Computed values

r²SCAN with HSE06 band edges predicts that a H interstitial in Ga$_{2}$CuAsSe$_{2}$ (space group I$\bar{4}$m2) (remark: further charges may be stable) has a transition level above valence band (+1/-1) of 0.83 eV and a transition level below conduction band (+1/-1) of 0.05 eV. HSE06 predicts that Si replacing Ga in Ga$_{2}$InAs$_{3}$ (space group Cc) (Wyckoff position 4a (0.0, 0.42, -0.0)) has a transition level above valence band (+1/0) of 1.01 eV and a transition level below conduction band (+1/0) of 0.00 eV. HSE06 predicts that S replacing O in rutile stannic oxide (space group P4$_{2}$/mnm) has a transition level above valence band (+1/0) of 0.93 eV and a transition level below conduction band (+1/0) of 1.91 eV. r²SCAN with HSE06 band edges predicts that Cl on O's site in BaIn2O4 (space group P21/c) (site 4e at 0.09 0.69 0.45) has a transition level above valence band (+1/0) of 2.70 eV and a transition level below conduction band (+1/0) of 0.01 eV.